Simulation summary

Crystal, Space group, Functional, Result
TiNbPd, "P4/nmm, no. 129", r2SCAN, Ti 3d orbital occupancy per atom 2.7; band center ε_3d − E_F of occupied Ti states -1.68 eV; Nb 4d orbital occupancy per atom 4.4; band center ε_4d − E_F of occupied Nb states -1.72 eV; Pd 4d orbital occupancy per atom 9.3; band center ε_4d − E_F of occupied Pd states -3.41 eV
Mo6Ga31, "P-1, no. 2", r2SCAN, formation energy per atom -0.12 eV per atom
NaMn2InCl6, "C2/c, no. 15", r²SCAN+U+rVV10, energy above the convex hull 80 meV/atom; volumetric mass density 2.89 g/cc
Heusler ScPd2Al, -, r2SCAN, "L* (CIELAB colour) 69; a* 18; CIELAB b* (+ yellow, − blue) 8; chroma (C*_ab) 20"
CuCrHfS4, "Imma, no. 74", r2SCAN, V/N 18.6 A^3/atom
MgHg3S4, P-43m, r²SCAN+rVV10, elastic modulus c11 71.7 GPa; elastic modulus c12 56.2 GPa; elastic modulus c44 21.6 GPa
Mg4CuZn2, "R-3m, no. 166", r2SCAN, electric field gradient V_zz at Cu 0.36 ×10²¹ V/m²; quadrupole asymmetry parameter for copper 0.00; magnitude of the Cu quadrupole coupling constant 1.92 MHz; highest-frequency Cu NQR line 0.958 MHz; electric field gradient V_zz at Zn -0.43 ×10²¹ V/m²; quadrupole asymmetry parameter for zinc 0.00
Li3YTe3, "R-3, no. 148", r²SCAN+rVV10 shifted to the HSE06 gap, refractive index for 589 nm light polarised normal to the c axis 2.67; index of refraction along c at a wavelength of 589 nm 2.70